Simulation summary

CrPd12Te3 (space group P4/mmm) by r2SCAN meta-GGA => nearest neighbours (Cr–Pd) 2.77 Å, nearest neighbours (Pd–Pd) 2.77 Å, nearest neighbours (Pd–Te) 2.78 Å
Ba2PtZrO6 (space group Fm-3m) by r2SCAN meta-GGA => nearest neighbours (Pt–O) 2.02 Å, nearest neighbours (Zr–O) 2.08 Å, nearest neighbours (Ba–O) 2.90 Å